Computed values

Compound  Space group  Case  Method  Remark  Result
CrCo3  Pm-3m  W-on-Cr substitution, sublattice concentration 1/8  DFT-PBEsol  doubtful  D(E) averaged from about 0.4 eV below to about 0.4 eV above E_F 1.230 states/eV per atom; total spin moment per cell 2.476 Bohr magnetons; largest single-site spin moment (m_max) 1.214 Bohr magnetons
Sr2CaZn3Sn4  C222  La substituting for Sr, 1 in 6  r2SCAN+rVV10  -  D(E) averaged from about 0.4 eV below to about 0.4 eV above E_F 0.223 states/eV per atom
Ca3Ag2Ga  P4/mmm  La-on-Ca substitution (next to 8 Ag), 8.33% La doping  DFT-HSE06  doubtful  D(E) averaged from about 0.4 eV below to about 0.4 eV above E_F 0.551 states/eV per atom
V6AlSn  Pm-3  -  DFT-PBEsol  -  D(E) averaged from about 0.4 eV below to about 0.4 eV above E_F 1.380 states/eV per atom; spin polarization around the Fermi energy -6.35 %; largest single-site spin moment (m_max) 0.155 Bohr magnetons; mixing enthalpy with respect to Pm-3n V3Sn and Pm-3n V3Al 4.855 meV/atom